Formula; Symmetry; System; Functional; Elastic constant C33 [GPa]; Elastic constant C44 [GPa]; Poisson's ratio (Hill average); Longitudinal speed of sound in a polycrystal [km/s]; Transverse speed of sound in a polycrystal [km/s]; Elastic Debye temperature [K]
Sc4ZrN5; I4/m, No. 87; in the Y4ZrN5 lattice; DFT (PBEsol); 150.9; 139.8; 0.112; 6.997; 4.626; 630.5